DFT results

When the (0 0 1) intermetallic Ni3Al surface (space group Pmmn) (d_slab = 12.8 Å) is calculated with LDA, the DOS near E_F (about ±0.2 eV) is 1.231 states/eV per atom.
When the point defect Nb(In) in delafossite CuInO2 (space group R-3m) (14.3% Nb-doped) is calculated with GGA-PBEsol (remark: doubtful: the moment doesn't fit the electron count, so bands are partly filled on this k-mesh), the cell spin magnetic moment is 0.889 Bohr magnetons and the highest spin moment of any atom is 0.362 Bohr magnetons.
We ran HSE on the (10-10) intermetallic Ti3MoAl2 surface (space group P-3m1) (d_slab = 15.4 Å) and found that its work function Φ is 4.0 eV.
We ran GGA-PBEsol on the (10-10) intermetallic Nb4V2Mo3 surface (space group P-3m1) (d_slab = 11.6 Å) and found that its work function Φ is 3.9 eV.
When Br4Cd2Cl4KRb3 (space group Amm2) is calculated with MS1, the volume is 34 A^3/atom.
When the point defect Si(As) in As2O8SrZr (space group C2/m) (on 1 of 6 sublattice sites) is calculated with r²SCAN, the cell spin magnetic moment is 1 Bohr magnetons and the highest spin moment of any atom is 0.650 Bohr magnetons.
We ran Stillinger-Weber (force field) on Cd5S4Te2Zn (space group Pmm2) and found that its bulk modulus is 59 GPa.
When a (1 0 0)-oriented surface of nickel zinc oxide Ni4ZnO5 (space group C2/m) (d_slab = 8.5 Å) is calculated with GGA-PBEsol (remark: not the ground state; doubtful), the magnetic moment per atom is 0.4 Bohr magnetons per atom.
When the (0 0 1) intermetallic Ta3Al surface (space group Cmcm) (d_slab = 9.3 Å) is calculated with GGA-PBEsol, the work function Φ is 4.9 eV.
When intermetallic Nb2CoIr (space group Pmn2_1) is calculated with r²SCAN (remark: doubtful: the cell and its end members may not have kept one structure), the energy of mixing ΔE_mix (reference states: NbCo and NbIr, both in space group Pnma) is 16.21 meV atom⁻¹.
When the point defect Ga(i)^{0} in intermetallic Ca2ZnGa3Al4 (space group P-4m2) (30-atom supercell) is calculated with r²SCAN, the maximum displacement of a host atom from its unrelaxed position is 2.259 Å.
We ran LDA on Cd2SnGeP2As2 (space group C2) (remark: doubtful: it includes the strain energy of another functional's geometry) and found that its energy of mixing ΔE_mix (reference states: CdSnPAs and CdGePAs, both in space group I212121) is 3.362 meV atom⁻¹.